{"compound": "CuPtSnS4", "space_group": "Imma, #74", "method": "r²SCAN", "ρλ figure of merit along the worst transport axis [×10⁻¹⁶ Ω m²]": 34.6}
{"compound": "C15H12N2O6", "space_group": "P-1", "method": "r2SCAN+rVV10", "carbon 2p occupation number per atom": 2.6, "occupied C 2p band centre relative to the VBM [eV]": -4.62, "hydrogen 1s occupation number per atom": 0.7, "occupied H 1s band centre relative to the VBM [eV]": -5.06, "oxygen 2p occupation number per atom": 4.5, "occupied O 2p band centre relative to the VBM [eV]": -3.23}
{"compound": "Ruddlesden–Popper Sr4Cr3O10", "method": "r2SCAN+U", "B_0 [GPa]": 158}
{"compound": "Sc2AgZn16", "space_group": "R3m, #160", "method": "r²SCAN", "real part of the relative permittivity at 633 nm": 1.8, "ε″(633 nm)": 23}
{"compound": "TaMn4Pt15", "space_group": "P4/mmm, #123", "method": "r²SCAN", "tantalum 5d occupation number per atom": 3.8, "tantalum 5d band centre (filled states only, Fermi level at zero) [eV]": -4.15, "manganese 3d occupation number per atom": 5.5, "manganese 3d band centre (filled states only, Fermi level at zero) [eV]": -2.88, "platinum 5d occupation number per atom": 9.0, "platinum 5d band centre (filled states only, Fermi level at zero) [eV]": -3.56}
{"compound": "Ba3Pd4Sb4", "space_group": "Pmmm, #47", "method": "r2SCAN+rVV10", "intensity reflection coefficient at 450 nm [%]": 38, "intensity reflection coefficient at 550 nm [%]": 38, "intensity reflection coefficient at 633 nm [%]": 37, "intensity reflection coefficient at 650 nm [%]": 38}
{"compound": "Nb2C", "space_group": "Pbcn", "method": "r²SCAN", "intensity reflection coefficient at 450 nm [%]": 51, "intensity reflection coefficient at 550 nm [%]": 51, "intensity reflection coefficient at 633 nm [%]": 52, "intensity reflection coefficient at 650 nm [%]": 53}
{"compound": "BaRhBi2", "space_group": "Cmcm, #63", "method": "r2SCAN+rVV10", "imaginary part of the interband dielectric function at 0.5 eV": 45, "imaginary part of the interband dielectric function at 0.75 eV": 37, "imaginary part of the interband dielectric function at 1 eV": 25, "imaginary part of the interband dielectric function at 1.25 eV": 20, "imaginary part of the interband dielectric function at 1.5 eV": 17, "imaginary part of the interband dielectric function at 2 eV": 15}
{"compound": "La2IrPd3Ga4", "space_group": "P-4m2, #115", "method": "r²SCAN", "real part of the relative permittivity at 633 nm": -4.7, "ε″(633 nm)": 16}
{"compound": "C20H14MnO10", "space_group": "P-1, #2", "method": "r2SCAN+rVV10", "rate of change of the band gap with pressure [meV/GPa]": -54.6, "computed slope of E_g versus the natural logarithm of volume [eV]": 1.00, "computed slope of the minimum direct gap vs. ln(V/V_0) [eV]": 1.00, "logarithmic derivative of the magnetic moment with respect to volume": -0.01, "bulk modulus −V(∂P/∂V) [GPa]": 18.3}
{"compound": "Ba2Co2Ge2N", "space_group": "P-1, #2", "method": "r²SCAN", "B_0 [GPa]": 53}
{"compound": "BaRhSi2", "space_group": "Cmcm, #63", "method": "r²SCAN", "barium 5p occupation number per atom": 6.0, "barium 5p band centre (filled states only, Fermi level at zero) [eV]": -13.74, "rhodium 4d occupation number per atom": 8.5, "rhodium 4d band centre (filled states only, Fermi level at zero) [eV]": -3.17, "silicon 3p occupation number per atom": 3.0, "silicon 3p band centre (filled states only, Fermi level at zero) [eV]": -3.30}
{"compound": "Sr3MoO6", "space_group": "P1, #1", "method": "r²SCAN", "formation energy [eV atom⁻¹]": -2.87}
{"compound": "CeZnSi", "space_group": "P-6m2, #187", "method": "r²SCAN", "V_zz(Zn) [×10²¹ V/m²]": 2.57, "quadrupole asymmetry parameter for zinc": 0.07, "magnitude of e²qQ/h at the Zn site [MHz]": 7.58, "highest NQR transition frequency for Zn [MHz]": 2.27, "V_zz(Si) [×10²¹ V/m²]": -0.99, "quadrupole asymmetry parameter for silicon": 0.14}
{"compound": "Sr2GaGe3", "space_group": "Cm, #8", "method": "r²SCAN", "DOS(E_F) [per eV per atom]": 0.33}
{"compound": "YSbS3", "space_group": "P21/m, #11", "method": "r2SCAN+rVV10", "single-crystal elastic constant C11 [GPa]": 109, "single-crystal elastic constant C12 [GPa]": 44.9, "single-crystal elastic constant C13 [GPa]": 47.2, "single-crystal elastic constant C22 [GPa]": 110, "single-crystal elastic constant C23 [GPa]": 38.8, "single-crystal elastic constant C33 [GPa]": 87.0}
{"compound": "RbK4At5", "space_group": "Immm", "method": "r2SCAN+rVV10", "energy above hull (E_hull) [meV/atom]": 1, "mass per unit volume [g/cc]": 4.52, "formation energy with SOC [eV atom⁻¹]": -1.379}
{"compound": "K3CrW2O9", "space_group": "P-3m1", "method": "r2SCAN+U", "size of the spin moment per chromium atom with spin-orbit interaction included [μB]": 2.37}
{"compound": "Mg2TaN3", "space_group": "C2/m, #12", "method": "r²SCAN", "r²SCAN bandgap excluding SOC [eV]": 1.54}
{"compound": "Fr2RbEuCl6", "space_group": "R-3m, #166", "method": "r2SCAN+rVV10 shifted to the HSE06 gap", "RI (long-wavelength limit)": 1.60, "optical dielectric constant": 2.55, "refractive index n (λ = 589 nm)": 1.63, "Δn (long-wavelength limit)": 0.005, "optical birefringence at 589 nm": 0.010, "Abbe number V_d": 19}
{"compound": "NaBa3MoO6", "space_group": "C2/c, #15", "method": "r2SCAN+U", "average on-site plus induced spin moment μ_s per Mo [μB]": 1}
{"compound": "EuZnAsH", "space_group": "P3m1, #156", "method": "r²SCAN", "energy above hull (E_hull) [meV/atom]": 0.0, "energy of cohesion [eV atom⁻¹]": 3.07, "mass per unit volume [g/cc]": 6.94}
{"compound": "RbLiNpBr5", "space_group": "C2/c, #15", "method": "r2SCAN+rVV10", "energy above hull (E_hull) [meV/atom]": 71, "energy of cohesion [eV atom⁻¹]": 3.71, "mass per unit volume [g/cc]": 4.29, "formation energy with SOC [eV atom⁻¹]": -1.829}
{"compound": "Sm2CdGe2", "space_group": "P4/mbm, #127", "method": "r²SCAN", "average Sm Bader charge [e]": 1.42, "average Cd Bader charge [e]": -0.37, "average Ge Bader charge [e]": -1.23}
{"compound": "Sr2NiIr3Ga4", "space_group": "P-4m2, #115", "method": "r²SCAN", "single-crystal elastic constant C11 [GPa]": 161, "single-crystal elastic constant C12 [GPa]": 73.1, "single-crystal elastic constant C13 [GPa]": 104, "single-crystal elastic constant C33 [GPa]": 161, "single-crystal elastic constant C44 [GPa]": 42.5, "single-crystal elastic constant C66 [GPa]": 34.5}
{"compound": "CePaVO6", "space_group": "P-31c, #163", "method": "r²SCAN", "total DOS at the Fermi energy calculated with SOC [per eV per atom]": 0.97}
{"compound": "La2Zn5Ge", "space_group": "Cmcm, #63", "method": "r²SCAN", "real part of the relative permittivity at 633 nm": 1.2, "ε″(633 nm)": 24}
{"compound": "K2SiO2(NH2)2", "space_group": "P21/c, #14", "method": "r²SCAN", "single-crystal elastic constant C46 [GPa]": -0.6}
{"compound": "LaY3Pd4", "space_group": "Pm, #6", "method": "r²SCAN", "formation energy [eV atom⁻¹]": -0.89}
{"compound": "Fr2UCl6", "space_group": "P-3m1, #164", "method": "r2SCAN+U", "density of states effective mass for electrons [m₀]": 12, "300 K effective density of conduction-band states N_C [per cm³]": 9.8e+20, "separation between the lowest conduction band and the next one of the same spin [eV]": 0.00, "E_CBM(opposite spin) − E_CBM [eV]": 0.92, "m_h* [m₀]": 19, "density-of-states mass m_d* for holes [m₀]": 6.1}
{"compound": "Ti3AsN", "space_group": "Cmcm, #63", "method": "r²SCAN", "imaginary part of the interband dielectric function at 3 eV": 12, "imaginary part of the interband dielectric function at 5 eV": 12}
{"compound": "Sr4WN4Cl2", "space_group": "P21/m, #11", "method": "r²SCAN", "energy above hull (E_hull) [meV/atom]": 0.0, "energy of cohesion [eV atom⁻¹]": 5.00, "mass per unit volume [g/cc]": 4.53, "formation energy with SOC [eV atom⁻¹]": -1.640}